Ca1 N1 Ni1 (P4₂/mmc, tetragonal) by PBEsol -> formation energy from the elements -0.75 eV atom⁻¹